Simulation summary

r²SCAN+rVV10 run on S/RuAl(110) with 8.0 S atoms nm⁻² adsorbed on the originally clean surface, 1.00 nm² cell (remark: r2SCAN+rVV10's magnetism here may be an artefact) finished: mean Bader charge before the modification (surface Ru bonded to 2 S of the added atoms) = -1.83 e, mean Bader charge after the modification (surface Ru bonded to 2 S of the added atoms) = -1.14 e, mean length of the intact back bonds to Al before the modification (surface Ru bonded to 2 S of the added atoms) = 2.577 Å, mean length of the intact back bonds to Al after the modification (surface Ru bonded to 2 S of the added atoms) = 2.625 Å
DD-RSH-CAM run on CdI2-type hafnium disulphide, Ru atom occupying a Hf lattice site finished: distance from the Ru atom to its nearest neighbour, S (charge +1) = 2.37 Å, displacement of the Ru atom from the lattice site (charge +1) = 0.06 Å, distance from the Ru atom to its nearest neighbour, S (charge 0) = 2.38 Å, displacement of the Ru atom from the lattice site (charge 0) = 0.02 Å, distance from the Ru atom to its nearest neighbour, S (charge -1) = 2.44 Å, displacement of the Ru atom from the lattice site (charge -1) = 0.00 Å
ωB97M-V//r²SCAN+rVV10 run on SiOCH model surface of methylated a-SiO2 (2.8 Si-CH3/nm², 1.4 OH/nm²), MoO2Br2 adsorbed, 1.45 nm² cell (remark: not checked against measurements; one patch of a glass that a learned potential made; the slab may have a lower form) finished: molecular adsorption energy (negative if bound) = -0.72 eV
rev-vdW-DF2 run on Zr(CH3NCH2)(N(CH3)2)2Cp adsorbed on Si-terminated ZrSi2(021) (axes c < a < b) finished: longest C-N bond length within the adsorbate = 1.48 Å, longest Zr-C bond length within the adsorbate = 2.84 Å, longest C-C bond length within the adsorbate = 1.42 Å
r2SCAN run on nitrogen incorporated in place of oxygen in an amorphous In-Zn-O network (In-to-Zn ratio of 5 to 1), charge -1, as a nitride ion, with N bonded to In at 2.08 Å, In at 2.12 Å, In at 2.15 Å, In at 2.21 Å (remark: a learned potential made the glass) finished: highest harmonic wavenumber of the defect's atoms, with the host held = 660 cm-1, Bader charge of that N = -1.54 e
PBEsol with a finer k-mesh on r²SCAN+rVV10 geometries run on a shorted capacitor of polar (Pca21) ZrO2 (111) between N-ended VN(111) electrodes, 6 cation planes thick, rock-salt VN strained to fit the film, abrupt single-domain model, polarization counted from cubic fluorite (remark: the same calculation in r2SCAN+rVV10 missed its lab check; the electrode is strained by up to 6.5%; an electrode reconstructed; includes any change in the interface's bonding) finished: change in the electron barrier on polarization switching (pointing away from the electrode minus toward it) = -0.33 eV
a collision-limit estimate on ωB97M(2)//PBE0-D3(BJ) run on gas-phase reaction MoF → Mo + F (remark: not checked against measurements) finished: log10 of an upper bound on the high-pressure rate constant in s⁻¹ (200 °C) = -37.0, log10 of an upper bound on the high-pressure rate constant in s⁻¹ (300 °C) = -28.0, log10 of an upper bound on the high-pressure rate constant in s⁻¹ (400 °C) = -21.6
r2SCAN run on a-InGaZnO4, O atom (bonded to 1 In, 2 Ga and 1 Zn; 3.54 Å from the defect) at interstitial H (charge +1; as a hydroxyl; nearest metals Ga at 2.3 Å, Ga at 2.4 Å, Zn at 2.6 Å, Zn at 2.6 Å and Ga at 2.9 Å) (remark: such values missed their lab check; a learned potential made the glass) finished: quadrupole coupling C_Q of ¹⁷O = -3.48 MHz, field-gradient asymmetry η = 0.56
rev-vdW-DF2 run on a 2-atom Pt cluster on bare wurtzite ZnO(10-10), lowest form found, unreacted with the surface (remark: the same calculation in r2SCAN+rVV10 missed its lab check; the program warned about an electronic state) finished: binding energy per atom against free atoms (positive if bound) = 3.54 eV
r²SCAN-D4//ωB97X-D3(BJ) run on product complex of the gas-phase ligand exchange ScCl3 + Al(N(CH3)2)3 → Sc(N(CH3)2)Cl2 + Al(N(CH3)2)2Cl, singlet (remark: not checked against measurements) finished: enthalpy at 298 K relative to the separated reactants = -249.2 kJ/mol
LAK run on TiReSi in P-62m, r2SCAN structure finished: mean Fermi velocity = 3.96 ×10⁵ m/s
transition-state theory on optB88-vdW//r²SCAN+rVV10 run on bare (110) face of tungsten, reaction MoCp2H2 → C10H11Mo* + H* (by C-H scission; MoCp2H2 = bis(cyclopentadienyl)dihydridomolybdenum) at a full inhibitor layer of butanethiol (bound by BuSH → C4H9* + S* + ½ H2; 2.7 per nm²), 1.48 nm² cell, gas at 10 Pa (remark: not checked against measurements; from a constrained structure, not a true saddle; the inhibitors move aside, over an unknown barrier; the top may be a constrained point on the way into the layer; with estimated vibrations) finished: log10 of the rate constant of the reaction from the adsorbed state in s⁻¹ (250 °C) = 2.7